compound & space group & case & method & remark & transition level above valence band (+2/+1) [eV] & transition level below conduction band (+2/+1) [eV] & transition level above valence band (+1/0) [eV] & transition level below conduction band (+1/0) [eV] \\
\hline
ordered Mg₀.₅Zn₀.₅Se & No. 115 & interstitial Ni (Niᵢ), ordered alloy & hybrid DFT (HSE06) & a lower state may be missing; less sure for a partly filled d or f shell; the host's gap may be too narrow; this method missed its lab check & 0.42 & 2.53 & 2.36 & 0.59 \\